Compound, Symmetry, System, Functional, Result
La2BeCO, "I4mm, tetragonal", -, r²SCAN+rVV10, magnetic moment per atom 0.0 μB/atom
NaAgSn2Te3, "R3m, rhombohedral", -, GGA-PBE, average volume per atom 32 Å³/atom
HfFeC2, "Amm2, orthorhombic", -, r²SCAN, shear modulus μ 109.3 GPa; modulus of elasticity in tension 284 GPa
NiMnO2, "R-3m, rhombohedral", -, r²SCAN+U, magnetic moment per atom 0.0 μB/atom
Na4MoO5, "I4, tetragonal", -, r²SCAN, volumetric mass density 3.59 g/cm³; decomposition energy (negative if stable) 6 meV atom⁻¹; cohesive energy Ec 4.47 eV atom⁻¹
ordered Ba0.5Ca0.5TeS3, "R3, rhombohedral", start: r²SCAN, GW (G₀W₀@r²SCAN), theoretical energy band gap 2.4 eV
Sm3CuGeS7, "P6_3, hexagonal", -, r²SCAN, hydrostatic piezoelectric coefficient dh 5.5 pC/N; lowest eigenvalue of the piezoelectric strain tensor d_3jk (field along polar axis 3) -11.2 pC/N; max. piezoelectric shear coefficient d_shear 31.3 pC/N; maximum thickness-shear mode (TSM) coupling k² 13.2 %
In2TeSe2, "P3m1, trigonal", -, r²SCAN, formation energy -0.6 eV atom⁻¹
SrMgSbH, P3m1, "temperature: 600, doping: 20", scattering in proportion to the density of states in r²SCAN with spin-orbit coupling, Seebeck coefficient α with DOS-proportional scattering at an n-type carrier density of 10²⁰ cm⁻³ and 600 K -161 μV/K; thermoelectric power for 10²⁰ holes/cm³ at 600 K in the DOS scattering model 85 μV/K
TlGeBrCl2, "Cm, monoclinic", -, r²SCAN+rVV10, average volume per atom 31 Å³/atom
BCN, "Amm2, orthorhombic", "gap: HSE06, wavelength: 589, thickness: 500", r²SCAN, theoretical EP at the smallest direct gap 2.85 eV
LiV2ReO9, "P-3m1, trigonal", -, r²SCAN, theoretical energy band gap 2.4 eV